aqueous cleavage of the Si-H bond of Si(SiH3)(PH2)(OH)-H (a cluster model of silicon with phosphorus) by water, in neat water with 3 additional explicit waters, associative route by LC-ωPBE-D3(BJ)/SMD//B3LYP-D4 (remark: this method missed its lab check; the change with temperature is unreliable) -> log10 of the Eyring rate per bond in s⁻¹ (80 °C, in pure water) -3.2, log10 of the Eyring rate per bond in s⁻¹ (160 °C, in pure water) -1.8
α-quartz SiO2 (P3221), vacancy of Si, net spin 1 μB at charge -1 and 0 μB at charge -2, in a metastable form at charge -1 by DD-r2SCAN (remark: one charge is never the lowest (negative U)) -> transition level above valence band (-1/-2) 5.89 eV, transition level below conduction band (-1/-2) 4.69 eV
amorphous 2:2:1 indium-gallium-zinc oxide, In atom (bonded to 5 O at 2.08 to 2.33 Å), no defects, quench #4 by LAK on r2SCAN geometries (remark: such values missed their lab check, which had only other elements; a learned potential made the glass; the sign means little, as η is near 1) -> quadrupole coupling C_Q of ¹¹⁵In -193 MHz
Si(100)-(2×1), with one OH and one H on each dimer, and every OH on the same side of the row, reaction Si-H* + aniline → Si-NHPh* + H2, 1.18 nm² cell by optB88-vdW//r2SCAN+rVV10 (remark: r2SCAN+rVV10 missed its lab check on barriers) -> activation barrier (from the adsorbed state) 1.81 eV, transition-state energy (relative to the separated reactants) 0.94 eV
gas-phase reaction WO(NH2)4 → WO(NH2)3 + NH2 by a collision-limit estimate on ωB97M-V//PBE0-D3(BJ) (remark: not checked against measurements) -> log10 of an upper bound on the high-pressure rate constant in s⁻¹ (200 °C) -11.3, log10 of an upper bound on the high-pressure rate constant in s⁻¹ (300 °C) -5.9, log10 of an upper bound on the high-pressure rate constant in s⁻¹ (400 °C) -2.2
Ti2Cu (I4/mmm), r2SCAN structure by HSE06 + Boltzmann transport with a constant mean free path (remark: not checked against measurements) -> transverse orbital magnetoresistance Δρ/ρ (averaged over three axes, with field times mean free path at 100 T nm) 0.57 %, transverse orbital magnetoresistance Δρ/ρ (averaged over three axes, with field times mean free path at 1000 T nm) 25 %, longitudinal orbital magnetoresistance Δρ/ρ (averaged over three axes, with field times mean free path at 100 T nm) 0.38 %, longitudinal orbital magnetoresistance Δρ/ρ (averaged over three axes, with field times mean free path at 1000 T nm) 14 %
α-Ge, substitutional arsenic (As_Ge), in the q = +1 charge state by HSE06 hybrid DFT -> distance from As to Ge (the 4 nearest Ge) 2.50 Å, stretching force constant between As and Ge (the 4 nearest Ge) 5.6 eV/Å²
the gas-phase dissociative electron attachment e⁻ + Hf(OMe)4(OH2) → Hf(OMe)3(OH2) + OCH3⁻ by PBE0-D3(BJ)//ωB97X-D3(BJ) (remark: not checked against measurements) -> thermochemical threshold energy at 0 K 3.55 eV
bond scission in Ta(HCl)(NH)Cl* to give Ta(NH)Cl* and HCl* on the N-terminated ε-TaN(10-11) slab by optB88-vdW//rev-vdW-DF2 (remark: the same calculation in rev-vdW-DF2 missed its lab check; only an estimate, as no saddle converged; a reactant or product has no intact minimum) -> activation barrier from the adsorbed reactant 0.38 eV
acetic acid adsorbed on bare rutile SnO2(110), adsorbed as the whole molecule, 0.78 per square nanometre by RPBE-D3//r2SCAN+rVV10 (remark: depends on the slab's thickness; at best metastable, as a reacted form is lower in r2SCAN+rVV10) -> adsorption energy (negative if bound) -1.04 eV
Cu (111), bare, RuO4 adsorbed on a full inhibitor layer of acetic acid (bound by AcOH → C2H3O2* + ½ H2; 6.7 per nm²), simulation cell cross-section 1.48 nm² by optB88-vdW//r2SCAN+rVV10 (remark: not checked against measurements; the adsorbed precursor is ionized, so this holds only at about one per cell) -> molecular adsorption energy (negative if bound) -0.84 eV
amorphous InGaZnO4 quenched at 270 K/ps, O atom (bonded to 1 Ga and 3 Zn; to 1 Ga and 2 Zn without the defect; 3.19 Å from the defect) at an O vacancy holding one H (charge +1; as H on metal; the missing O was bonded to 1 In and 2 Zn; nearest metals Zn at 1.8 Å, In at 2.2 Å, Zn at 2.3 Å, In at 2.8 Å and Ga at 3.1 Å) by r2SCAN meta-GGA (remark: such values missed their lab check; a learned potential made the glass; includes a lasting rearrangement of the glass) -> quadrupole coupling C_Q of ¹⁷O -3.79 MHz, field-gradient asymmetry η 0.50
reaction Mo((CH3)3CN)2(N(CH3)2)2* → Mo((CH3)3CN)2(N(CH3)2)* + N(CH3)2* on Mo(111) by optB88-vdW//rev-vdW-DF2 (remark: this method puts whole depositions too far uphill) -> reaction energy (each species adsorbed separately) -1.86 eV
HfO2 in the tetragonal P42/nmc structure with Nd replacing 6.25% of the cations, charge-balanced by vacancies on 1.56% of the O sites, fully relaxed, single Hf30Nd2O63 SQS by r2SCAN+rVV10 (remark: the tetragonal cell is distorted, and is tetragonal only on average) -> effective coordination number of Nd 7.7, mean bond length of Nd 2.402 Å, effective coordination number of Hf 6.7, mean bond length of Hf 2.135 Å, effective coordination number of O 3.4, mean bond length of O 2.145 Å
loss of H⁺ and H2O from [Cu(H3SiO4)(H2O)5]⁺ to give [Cu(H3SiO4)(OH)(H2O)3] in water, ligand, in any protonation state: silicate by PBE0-D3(BJ)/SMD//B3LYP-D4 with no outer waters and a literature proton hydration energy (remark: the same calculation in ωB97M-V/SMD missed its lab check; the method's mean absolute error on like measurements is 4.1 log units) -> pKa at 25 °C 7.0
NHN(a) → N2(a) + H(a) on the W(110) facet by RPBE//rev-vdW-DF2 -> activation barrier from the adsorbed reactant 1.20 eV
gas-phase reaction GaH2(tBu) → GaH + isobutane by transition-state theory on CCSD(T)//ωB97M-V (remark: not checked against measurements) -> log10 of the high-pressure rate constant in s⁻¹ (200 °C) -11.4, log10 of the high-pressure rate constant in s⁻¹ (300 °C) -7.2, log10 of the high-pressure rate constant in s⁻¹ (400 °C) -4.2
one additional Zn atom in an sp²-bonded amorphous BN network, charge: 0, configurational average over supercells by r2SCAN+rVV10 on r2SCAN geometries (remark: not checked against measurements; the glass is a bond-switching model; an electronic state is unsure; may be too low, as a lower state was found) -> barrier to migrate 10 Å from its lowest site 3.13 eV
ordered Hf0.5Zr0.5O2 (Pc), carbon–hydrogen complex (C_O–H_i), polar orthorhombic phase, Hf and Zr in alternate (001) planes, charge +1, on the O site with 2 Zr at 2.04 to 2.16 Å and 1 Hf at 2.13 Å, atom: C with 1 H at 1.09 Å, 1 O at 1.55 Å, 1 Zr at 2.12 Å and 1 Hf at 2.21 Å, part of the defect by HSE06 ΔSCF on r2SCAN geometries (remark: such values missed their lab check) -> core-level C 1s binding-energy shift (relative to C on O's site at charge -2) 3.73 eV
oxygen vacancy (V_O) close to the interface between amorphous Al2O3 and amorphous InGaZnO4, 2.4 Å deep in a-InGaZnO4, measured from interface 1 by HSE06 hybrid DFT (remark: one site in one model; one charge is only metastable; the glass itself may hold the carrier; a nearby site is lower; a lower state of another sort isn't counted; a lower structure may be missing; this method missed its lab check) -> transition level above valence band of amorphous InGaZnO4 (+2/+1) 2.96 eV, transition level above valence band of amorphous InGaZnO4 (+2/0) 2.66 eV
GaP (F-43m), APB on (110), after in-plane rigid-body translation from the ideal structure, 3% compressive strain normal to the plane, including work against the constant stress, fault spacing 28 Å by TASK on r2SCAN geometries (remark: not checked against measurements) -> calculated band gap narrowing 0.498 eV, valence band edge relative to the perfect crystal's 0.421 eV, conduction band edge relative to the perfect crystal's -0.077 eV
gaseous Mn(CO)5, name: pentacarbonylmanganese by ωB97M-V//ωB97X-D3(BJ) (remark: far from the other functionals) -> adiabatic ionization energy 7.08 eV
non-crystalline Ga-Zn oxide of metal composition Ga:Zn = 1:1, Ga atom (neighbours O at 1.82, 1.83 and 1.92 Å; nearest metal Ga at 3.11 Å; 1.88 Å from the defect) with the most spin in its sphere at an O vacancy (charge +1; the missing O was bonded to 2 Ga and 1 Zn; nearest metals Ga at 1.9 Å, Ga at 1.9 Å, Ga at 3.5 Å, Ga at 3.6 Å and Zn at 3.6 Å) by LAK on r2SCAN geometries (remark: a learned potential made the glass; the structure isn't a minimum in HSE06; this form is never the stable one in HSE06) -> net s spin on the atom (in its PAW sphere) 0.079 electrons, net p spin on the atom (in its PAW sphere) 0.092 electrons, net d spin on the atom (in its PAW sphere) 0.007 electrons
the reaction SiFI* → SiF* + I* on Si-terminated C49-TiSi2(021) (axes a < c < b) by RPBE//rev-vdW-DF2 (remark: not checked against measurements) -> reaction energy (each species adsorbed separately) -0.56 eV
bare monoclinic HfO2(-111), etch step CF3I(g) → CF3 (on 1 Hf and 1 O) + I (on 2 Hf) (CF3I breaking its C-I bond), 1.31 nm² cell by HSE06-D3(BJ)//r2SCAN+rVV10 (remark: not checked against measurements) -> adsorption energy before reaction (negative if bound) -0.75 eV, reaction energy (from the separated reactants to the product) -3.15 eV
amorphous MoO3 with 4.1 × 10¹⁴ OH/cm² (model of Mo native oxide), reaction OH* + Hacac → acac* + H2O (Hacac = acetylacetone (enol)), simulation cell cross-section 1.46 nm² by optB88-vdW//r2SCAN+rVV10 (remark: not checked against measurements; one patch of a glass that a learned potential made) -> reaction energy (from the separated reactants to the adsorbed products) -0.70 eV, reaction energy (from the separated reactants to the separated products) 0.58 eV, reaction energy (from the separated reactants to the separated products, with the surface annealed) -0.25 eV, desorption energy of the gaseous product 1.28 eV
gas-phase reaction TiH(OtBu)3 → Ti(OtBu)2 + tBuOH by PBE0-D3(BJ) (remark: not checked against measurements) -> reaction enthalpy at 298 K 270.4 kJ/mol, reaction entropy at 298 K and 1 bar 217 J/(mol K)
gas-phase dissociative electron attachment e⁻ + GaMe2(OtBu) → GaMe2⁻ + OtBu by ωB97M-V//ωB97X-D3(BJ) (remark: not checked against measurements) -> thermochemical threshold energy at 0 K 3.13 eV
amorphous Si3N4 with 4.3 NH2 and 4.3 NH per 100 Å² of surface, reaction RuO4 → RuO4* (in which the surface's Si-N bond parts) at a full inhibitor layer of hexafluoroacetylacetone (enol) (bound by Hhfac + NH2* → C5HO2F6* + NH3; 1.7 per nm²), less one molecule per cell,, lateral cell area 1.16 nm², under 10 Pa of gas by transition-state theory on rev-vdW-DF2//r2SCAN+rVV10 (remark: not checked against measurements; a structure isn't fully relaxed; from a constrained structure, not a true saddle; its edge-sharing tetrahedra may be unusually reactive; one patch of a glass that a learned potential made; the final products' energy is unknown; the slab has a lower form; with estimated vibrations) -> log10 of the net rate per site in s⁻¹, ignoring competing reactions (150 °C) -32.5, log10 of the net rate per site in s⁻¹, ignoring competing reactions (250 °C) -26.1, log10 of the net rate per site in s⁻¹, ignoring competing reactions (350 °C) -21.7
electron-impact ion-pair formation from gas-phase TiCl(NH2) yielding TiCl⁺ and NH2⁻ by CCSD(T)//ωB97X-D3(BJ) (remark: not checked against measurements) -> thermochemical threshold energy at 0 K 10.48 eV
gas-phase reaction (CH3)3CNH2 → CH3C(CH2)CH3 + NH3 by rev-vdW-DF2//PBE0-D3(BJ) (remark: the same calculation in ωB97M-V missed its lab check on main-group barriers) -> activation enthalpy at 298 K (one step) 261.6 kJ/mol
monoclinic Ga2O3, antimony incorporated on the gallium sublattice (Sb_Ga), Ga(oct) site, q = +2, N_def = 1×10²⁶ m⁻³, 300 K, relaxation-time approx., no scattering by free electrons or holes by HSE06 (partly with r2SCAN force constants) + T-matrix and Boltzmann transport (remark: the same calculation in r2SCAN missed its lab check on dopants that give free carriers; the defect's scattering is probably a little low) -> phonon frequency (below which 50% of the heat is carried) 2.1 THz, phonon mean free path (below which 50% of the heat is carried) 74 nm